Calculated properties

* rhombohedral NaAsF6 in R-3: r²SCAN net spin moment 0.0 Bohr magnetons per atom
* Cu2Au4Al3 in Imm2, No. 44: r²SCAN net spin moment 0.0 Bohr magnetons per atom
* Sn(TeO3)2 in Pa-3, No. 205: r²SCAN net spin moment 0.0 Bohr magnetons per atom
* orthorhombic perovskite SrNbO3: r²SCAN net spin moment 0.0 Bohr magnetons per atom
* KNbO2 in P21/m: r²SCAN+rVV10 net spin moment 0.0 Bohr magnetons per atom
* monoclinic SrNb2O6: r²SCAN net spin moment 0.0 Bohr magnetons per atom
* Fe2Pt in P4/mmm, No. 123: r²SCAN net spin moment 2.1 Bohr magnetons per atom
* MgCu2Si2 in I4/mmm, No. 139: r²SCAN net spin moment 0.0 Bohr magnetons per atom
* ordered Cs0.5Rb0.5SiTe2 in Fmm2, No. 42: r²SCAN net spin moment 0.0 Bohr magnetons per atom
* Ag2CuPO4 in P1, No. 1: r²SCAN net spin moment 0.0 Bohr magnetons per atom
* GdMg3N3 in P63/mmc, No. 194: r²SCAN (remark: the magnetic order is undecided) net spin moment 1.0 Bohr magnetons per atom
* Fe2VAl in P4/mmm: r²SCANh net spin moment 0.3 Bohr magnetons per atom
* Hf2Ga in P63/mmc: r²SCAN net spin moment 0.0 Bohr magnetons per atom
* Ba16Ag15Sb15NH in Amm2, No. 38: HSEsol net spin moment 0.0 Bohr magnetons per atom
* TiV12N3 in P-1: r²SCAN net spin moment 0.0 Bohr magnetons per atom
* Mo3Se4 in R-3, No. 148: r²SCAN net spin moment 0.0 Bohr magnetons per atom
* Li6AlTa24Se49 in Cm: r²SCAN+rVV10 net spin moment 0.0 Bohr magnetons per atom
* SrLaIrH6Te in P2/m, No. 10: r²SCAN net spin moment 0.0 Bohr magnetons per atom
* Ta2FeOsAl2 in Cmcm, No. 63: r²SCAN net spin moment 0.0 Bohr magnetons per atom
* TiAuIn in F-43m: r²SCAN net spin moment 0.0 Bohr magnetons per atom
* Ca8Pt in Fm-3m, No. 225: r²SCAN net spin moment 0.0 Bohr magnetons per atom
* Cu2NiSn in Pmn21, No. 31: HSE06 net spin moment 0.0 Bohr magnetons per atom
* K2NiF4-type Ba2PbO4: r²SCAN net spin moment 0.0 Bohr magnetons per atom
* CoNiSi in Pnma: r²SCAN net spin moment 0.2 Bohr magnetons per atom